Simulation summary

crystalline Mo3HfN4 on a-ZrO2, with 4.5 interfacial O atoms per nm²
functional: r2SCAN
remark: a learned potential made the glass
workfunction of the detached gate metal: 6.015 eV

ScNi2/CdZnTe2(001)
functional: r2SCAN with HSE06 band edges
remark: this method failed its lab check
electron Schottky barrier: 0.68 eV
hole Schottky barrier: 0.80 eV

amorphous SiO2/largely crystalline HfO2 with an oxide layer of 75% Na and 25% Sn
functional: r2SCAN with HSE06's opening
remark: a learned potential made the glass
calculated Eg(slab): 4.129 eV

film of titanium disilicide (010) [Cmcm] on monoclinic neodymium disulfide (100)
functional: r2SCAN+rVV10
remark: this method failed a lab check: work of separation
work of separation (WoS): 1.42 J/m²

a-Al0.6Zr0.4O1.7/germanium stack
functional: dielectric-dependent PBE0
remark: a learned potential made the glass; this method failed its lab check
calculated electronic band gap of the insulating layer: 6.637 eV

scandium monosilicide/silicon(110), with Hf segregation
functional: r2SCAN
specific interfacial energy: 0.44 J/m²

film of hexagonal tantalum diboride (10-11) on half-Heusler NdPdBi(110)
functional: r2SCAN+rVV10 with HSE06 band edges
remark: this method failed a lab check: a barrier's change between two metals on one substrate; 4f levels left out
electron Schottky barrier: 0.21 eV
hole Schottky barrier: 0.00 eV

film of cubic scandium monosulfide (100) on cubic PtSn2(110)
functional: r2SCAN+rVV10
work of separation (WoS): 1.18 J/m²
shortest distance across the interface: 2.63 Å
work function of ScS minus that of PtSn2: -1.62 eV

gold(111)–aluminum fluoride (11−20) (rhombohedral trifluoride structure) interface
functional: r2SCAN+rVV10 with HSE06 band edges
electron Schottky barrier: 2.16 eV

WSi2N4/gallium selenide heterobilayer
functional: HSE06 with r2SCAN's spin-orbit shift
calculated bandgap of GaSe: 2.983 eV
calculated bandgap of WSi2N4: 2.730 eV

Al0.3125Ga0.6875As–AlAs0.6875P0.3125 heterointerface, (001) orientation, at the in-plane lattice constant of GaAs
functional: HSE06 with spin–orbit coupling
conduction band offset ΔEc (positive if lower in Al0.3125Ga0.6875As): -0.297 eV
valence band offset ΔEv (positive if lower in AlAs0.6875P0.3125): 0.509 eV
calculated bandgap of Al0.3125Ga0.6875As: 1.718 eV
calculated bandgap of AlAs0.6875P0.3125: 1.930 eV

MoAl5/O-terminated diamond(111)
functional: r2SCAN with HSE06 band edges
remark: this method failed its lab check
electron Schottky barrier: 3.03 eV
hole Schottky barrier: 2.27 eV

scandium(10-10) contact to 1L tungsten disulfide
functional: r2SCAN+rVV10
unrelaxed work of separation W_sep: 1.798 J/m²
vertical distance between the monolayer and the surface: 1.883 Å
contact work function: 3.704 eV
VL shift on addition of the two-dimensional layer: 0.847 eV

a-Si0.9Al0.1O0.43N1.01/gallium nitride stack
functional: r2SCAN
remark: a learned potential made the glass
insulator density: 2.609 g/cm3
insulator's high-frequency relative permittivity ε∞: 3.268

LaRh3 on Si(111)
functional: r2SCAN with HSE06 band edges
remark: this method failed its lab check
electron Schottky barrier: 0.58 eV
hole Schottky barrier: 0.54 eV

film of cubic LaMg(110) on indium monoselenide (0001) [P63/mmc]
functional: r2SCAN+rVV10 with HSE06 band edges
remark: this method failed a lab check: a barrier's change between two metals on one substrate
electron Schottky barrier: 0.59 eV
hole Schottky barrier: 0.53 eV

Zr5Si3/SiGe(001)
functional: r2SCAN
specific interfacial energy: 0.83 J/m²

film of cubic SrMg(110) on tetragonal tantalum phosphide (101)
functional: r2SCAN+rVV10
work of separation (WoS): 2.69 J/m²
shortest distance across the interface: 2.46 Å
work function of SrMg minus that of TaP: -2.62 eV

film of monoclinic cobalt monogermanide (100) on sillenite Bi12GeO20(110)
functional: r2SCAN+rVV10 with HSE06 band edges
remark: this method failed a lab check: a barrier's change between two metals on one substrate
hole Schottky barrier: 2.36 eV

a-Si0.7P0.3O2.15/gallium nitride stack
functional: r2SCAN
remark: a learned potential made the glass
insulator density: 2.165 g/cm3
insulator's high-frequency relative permittivity ε∞: 2.098

cubic indium phosphide (110) on a cubic indium antimonide (110) substrate
functional: r2SCAN+rVV10 with HSE06 band edges
valence band offset ΔEv (positive if lower in InSb): -0.60 eV
conduction band offset ΔEc (positive if lower in InSb): 0.69 eV

film of hexagonal PtSn(10-11) on zircon-type zirconium silicate (100)
functional: r2SCAN+rVV10
shortest distance across the interface: 2.12 Å
interfacial dipole: 0.08 eV

Ge_Si at the Er3Si5(11-21)/Si(001) interface, 1.69×10¹⁴ cm⁻²
functional: HSE06
remark: an idealized interface; the same calculation in r2SCAN failed its lab check
impurity energy at the interface relative to the Si interior: -0.24 eV
E_seg (relative to bulk Er3Si5): -0.19 eV
partitioning energy (bulk Er3Si5 minus bulk Si): -0.05 eV

V3Co on a-HfO2
functional: r2SCAN with HSE06 band edges
remark: a learned potential made the glass; doubtful
hole Schottky barrier: 4.066 eV